Simulation summary

TaN (P-62m), I interstitial, host N forced off its site and replaced there by I, exposed to 1 bar I2 gas, compound formation suppressed | RPBE on rescaled r²SCAN geometries (remark: not checked against measurements; the small cell strains the interstitial, raising its energy) | log10 of the solubility in I atoms per host atom (100 °C) -172.2 | log10 of the solubility in I atoms per host atom (400 °C) -97.8 | log10 of the solubility in I atoms per host atom (800 °C) -63.3